DFT results

(001) NiBi₂O₆ surface (P4₂/mnm), thickness t = 4.9 Å
functional: HSE06 hybrid DFT
remark: doubtful: it includes the strain energy of another functional's geometry
surface energy σ: 1.59 J/m^2